{"compound": "hafnium vanadium germanide (Hf6V2Ge)", "space_group": "P-6m2", "method": "DFT (r2SCAN)", "mass density [g/cm^3]": 11.50, "energy relative to competing phases [meV per atom]": 69, "cohesion energy [eV per atom]": 5.88, "density of states at the Fermi level [per eV per atom]": 0.51}